DFT (r2SCAN) predicts that neutral N at an interstitial site in ordered Mg0.5Zn0.5Sc [P4mm, tetragonal] (32-atom simulation cell) has a displacement d_max of the most displaced host atom of 0.248 angstrom. DFT (r2SCAN) predicts that a neutral missing Ga atom (site 2 of 2) in indium gallium nitride In2GaN3 [R3, rhombohedral] (24-atom host supercell, chemical potentials taken from the elemental phases) has a formation energy of 7.2 eV. DFT-LDA predicts that neutral F at an interstitial site in ordered Sr0.5Ca0.5Ga2O4 [Imm2, orthorhombic] (28-atom simulation cell) has a computed widest gap in the density of states around E_F of 2.736 eV and a computed HOMO-LUMO gap of 0.129 eV. hybrid DFT (HSE06) predicts that a Ni dopant on a Fe site in yttrium iron iridium phosphide Y2FeIr4P3 [P-4m2, tetragonal] (1 in every 4 substituted) has a substitution energy E_sub of -0.1 eV.